AgCuIn2Te4 (I-42m) by r2SCAN+rVV10 -> m_e* 0.06 m₀
ZrPtAl2 (#63) by DFT (r2SCAN) -> CIELAB lightness L* 79, a* -1, b* value 5, chroma (C*_ab) 5
BaNd2ZnO5 (#140) by DFT (r2SCAN) -> m_e* 0.76 m₀
Rh4PtZn2Ga (#123) by DFT (r2SCAN) -> CIELAB lightness L* 83, a* -1, b* value 3, chroma (C*_ab) 3
MgNi (#194) by DFT (r2SCAN) -> reflectance at 450 nm 43 %, reflectance at 550 nm 59 %, reflectance at 633 nm 68 %, reflectance at 650 nm 69 %
Sr2CaPaO6 (#14) by DFT (r2SCAN) -> calculated band gap of the insulating spin channel 4.09 eV
FeNi (P-3m1) by DFT (r2SCAN) -> magnetization 1.79 T, DOS spin polarization at E_F -66 %; vs measured: FeNi (Fm-3m): saturation magnetisation 1.6 T (nominal composition, typical value)
Na2AcTcN4 (#31) by DFT (r2SCAN) -> number of electrons in occupied 6d states per Ac atom 1.4, band center ε_6d − E_VBM of occupied Ac states -2.32 eV, number of electrons in occupied 5f states per Ac atom 0.4, band center ε_5f − E_VBM of occupied Ac states -1.77 eV, number of electrons in occupied 4d states per Tc atom 4.6, band center ε_4d − E_VBM of occupied Tc states -4.04 eV
ScCo4Ge2 (#136) by DFT (r2SCAN) -> crystallographic density D_x 7.56 g/cc
La4In (#87) by DFT (r2SCAN) -> CIELAB lightness L* 87, a* -2, b* value 1, chroma (C*_ab) 2
TaP4S6Cl5 (#2) by r2SCAN+rVV10 -> hole effective mass at 20° from [1−10] 5.7 m₀, hole effective mass at 14° from [110] 7.0 m₀, valence-band hole effective mass at an angle of 10° to c 18 m₀
CrSn3(PO4)6 (#146) by DFT (r2SCAN) -> electron effective mass m_n* (density of states) 20 m₀, effective density of states in the conduction band at 300 K 2.3e+21 per cm³, splitting between the lowest and second-lowest conduction bands 0.01 eV, effective hole mass 8.2 m₀, m*_DOS,h 15 m₀, 300 K effective density of valence-band states N_V 1.4e+21 per cm³
Cs3NaRe6(CN)6Se8 (#31) by DFT (r2SCAN) -> ΔE_f -0.49 eV atom⁻¹
RuCuSb6 (C2/m) by r2SCAN+rVV10 -> Fermi-level DOS including spin-orbit effects 0.37 per eV per atom
ScFeZn (#74) by DFT (r2SCAN) -> distance between nearest iron atoms 2.53 Å, nearest-neighbour Fe–Zn distance 2.56 Å, nearest-neighbour Sc–Fe distance 2.94 Å
PtAu4 (Cmmm) by DFT (r2SCAN) -> mean Pt Bader volume 16.9 Å³, mean Au Bader volume 17.7 Å³
La4Sb3N2 (#12) by r2SCAN+rVV10 -> mean imaginary part of the interband dielectric function from 800 to 2500 nm 7.2
SrPdCu2Si (#44) by DFT (r2SCAN) -> number of electrons in occupied 4d states per Pd atom 9.5, normalized first moment of the occupied Pd 4d projected density of states about E_F -3.41 eV, number of electrons in occupied 3d states per Cu atom 9.8, normalized first moment of the occupied Cu 3d projected density of states about E_F -3.05 eV, number of electrons in occupied 3p states per Si atom 3.5, normalized first moment of the occupied Si 3p projected density of states about E_F -3.04 eV
Ti6InGe (Amm2) by DFT (r2SCAN) -> ΔE_f -0.30 eV atom⁻¹
ScRh4Sn2 (#166) by DFT (r2SCAN) -> reflectance at 450 nm 45 %, reflectance at 550 nm 47 %, reflectance at 633 nm 52 %, reflectance at 650 nm 53 %
Pd2Cu3Au3 (#71) by DFT (r2SCAN) -> mean imaginary part of the interband dielectric function from 800 to 2500 nm 25
C12H10BiCl3N2 (#2) by r2SCAN+rVV10 shifted to the HSE06 gap -> refractive index (589 nm, 46° from c) 1.78, refractive index at 589 nm in a direction 44° from the b axis 2.06, index of refraction at 28° to the a-axis for a wavelength of 589 nm 2.43
TaFe4Ga (#216) by DFT (r2SCAN) -> number of electrons in occupied 5d states per Ta atom 4.1, normalized first moment of the occupied Ta 5d projected density of states about E_F -2.78 eV, number of electrons in occupied 3d states per Fe atom 6.8, normalized first moment of the occupied Fe 3d projected density of states about E_F -2.57 eV, number of electrons in occupied 4s states per Ga atom 1.2, normalized first moment of the occupied Ga 4s projected density of states about E_F -7.61 eV
PuNi (#63) by DFT (r2SCAN) -> modulus of the Pu atomic spin moment with SO coupling 4.56 μB, modulus of the Ni atomic spin moment with SO coupling 0.14 μB, spin contribution to the total magnetic moment with SOC 5.25 μB per formula unit